{"compound": "amorphous InGaZnO₄ with a low mass density of 4.75 g cm⁻³", "system": "O atom (bonded to 1 In and 2 Ga; 3.22 Å from the defect) at an O vacancy (charge +2; the missing O was bonded to 2 In and 1 Ga; nearest metals In at 1.9 Å, In at 2.5 Å, Ga at 2.7 Å, Ga at 3.4 Å and In at 3.8 Å)", "method": "HSE06 on r2SCAN geometries", "remark": "such values missed their lab check; a learned potential made the glass", "electric quadrupole coupling constant C_Q of the O-17 nucleus [MHz]": 5.48}
{"compound": "quartz (SiO₂)", "space_group": "P3₂21", "system": "point defect Sn_Si, charge -1, spin 1/2, about C1 symmetry, nucleus: O with 2 Si at 1.61 to 1.62 Å, 3.33 Å from the atom with the most spin", "method": "HSE06", "remark": "a lower, rearranged state exists", "isotropic hyperfine interaction with the oxygen-17 nucleus [MHz]": -20.1, "anisotropic ¹⁷O hyperfine coupling constant b (A∥ = a + 2b) [MHz]": -1.84, "¹⁷O nuclear quadrupole coupling e²Qq/h [MHz]": -5.51, "asymmetry of the EFG tensor": 0.21, "∫(ρ↑ − ρ↓) dV over the atom's Voronoi cell [electrons]": 0.037, "site-projected net spin of s character (PAW sphere) [electrons]": 0.002}